We ran HSE06 on the (1 1 0) Ga4RhSc5 surface [P4/mmm] (slab thickness = 9.3 Å) and found that its work function φ is 3.8 eV. We ran r²SCAN on the (1 0 0) Pt4Si surface [P4/nmm] (slab thickness = 5.9 Å) and found that its work function φ is 5.3 eV. We ran PBEsol+SOC on a (0001) film of Al (about 14 Å thick, with In for the outermost Al) and found that its work function φ is 3.9 eV. When the (1 1 0) Ir3HfSc2 surface [P4/mmm] (slab thickness = 8.8 Å) is calculated with r²SCAN, the work function φ is 4.2 eV.